Computed values

We ran WC on Ni5FeCo4 (P4/mmm, tetragonal) and found that its net magnetic moment μ is 1.26 μB per atom.
When NiAl2Cu3 (Pmmm, orthorhombic) is calculated with HSE06, the calculated band gap is 0.00 eV.
When Cs2NbI6 (Fm-3m, cubic) is calculated with PBEsol+DMFT, the maximum long-time d-shell magnetic moment in the paramagnetic phase is 0.990 Bohr magnetons and the max. d-shell μ_inst is 1.749 Bohr magnetons.
When BaTiP2 (R-3m, rhombohedral) is calculated with r²SCAN, the C13 is 54.10 GPa, the C33 is 151.0 GPa, the C44 is 57.59 GPa, the Poisson's ratio (Voigt–Reuss–Hill average) is 0.264, the polycrystalline longitudinal sound velocity is 5.366 km s⁻¹ and the aggregate shear-wave velocity VS is 3.037 km s⁻¹.